{"formula": "Dy1 H1 S1", "sg": "P-6m2", "xc": "HSE06", "magnetization M [μB/atom]": 1.67}
{"formula": "Mn-Fe-Co-Pt compound MnFeCo2Pt6", "sg": "P2_1/m", "xc": "HISS", "remark": "not the ground state", "theoretical bandgap [eV]": 0.00}
{"formula": "Co6ZrSi4 (cobalt zirconium silicide)", "sg": "P-6m2", "xc": "PBEsol", "density of electronic states g(E) within roughly 0.4 eV on either side of the Fermi level [states/eV per atom]": 0.651}
{"formula": "Mn3Co4Al", "sg": "Cmmm", "xc": "PBEsol", "mean atomic volume [Å³ per atom]": 11.1}
{"formula": "Li2SnTe3", "sg": "Imm2", "xc": "PBEsol", "lowest optical-branch frequency at the BZ center (negative for an imaginary mode) [cm⁻¹]": 19.06}
{"formula": "Co-Pt-Cu compound CoPtCu6", "sg": "P-6m2", "xc": "r²SCAN", "compression modulus [GPa]": 174}
{"formula": "MnSnGe (manganese tin germanide)", "sg": "I4mm", "xc": "WC", "mean atomic volume [Å³ per atom]": 17.2}
{"formula": "C2 Pb1 Se1 Ti4", "sg": "P-6m2", "xc": "PET-MAD-S 1.6 (machine-learned potential)", "elastic modulus C44 [GPa]": 85.84, "Poisson's ratio (Hill)": 0.215, "longitudinal sound speed in the polycrystalline material [km s⁻¹]": 5.828, "S-wave velocity of the polycrystalline material [km s⁻¹]": 3.511, "Debye temperature from elastic constants [K]": 473.2}
{"formula": "Cd3 Mg3 S4 Se2", "sg": "P3m1", "case": "under biaxial strain of -3% in the (0001) plane", "xc": "GAM", "hole effective mass m_h* harmonically averaged over directions [m_e]": 0.511, "strain energy per atom [meV/atom]": 14.68, "average in-plane stress (tensile positive) [GPa]": -2.885}
{"formula": "TaTiV2Pd12", "sg": "I4/mmm", "xc": "PBEsol", "magnetization M [μB/atom]": 0.22}
{"formula": "As1 B1 Hf1 Ti1", "sg": "P6_3mc", "xc": "PET-MAD-S 1.6 (machine-learned potential)", "lowest optical-branch frequency at the BZ center (negative for an imaginary mode) [cm⁻¹]": 85.80}
{"formula": "ReMoP2 (rhenium molybdenum phosphide)", "sg": "P6_3/mmc", "xc": "HSE06", "enthalpy of formation [eV/atom]": -0.47}